{"compound": "(CH3)3CNH2 adsorbed on Ir(111) precovered with 1.9 (Cp) per nm²", "system": "1.61 nm² cell", "method": "rev-vdW-DF2", "remark": "the layer has a lower arrangement that the search missed", "nearest surface Ir distance from adsorbate N [Å]": 2.19, "longest intra-adsorbate C-C bond length [Å]": 1.54, "d(C–N) in the adsorbate [Å]": 1.51}